Simulation summary

Compound & Case & Theory & Remark & Reacting O-Si distance at the transition state [Å] & Reacting C-N distance at the transition state [Å] & Reacting Si-N distance at the transition state [Å] \\
\hline
amorphous Si3N4 with 4.3 NH2 and 4.3 NH per nm² & reaction Mo(CO)6 → MoC6O6(NH2)* (in which the surface's Si-N bond parts, with what it took from the surface in brackets) at a full inhibitor layer of 1,2,4-triazole (bound by triazole + NH2* → C2H2N3* + NH3; 3.4 per nm²), 1.16 nm² cell & r2SCAN+rVV10 & one patch of a glass that a learned potential made; the slab has a lower form & 2.23 & 1.50 & 1.94 \\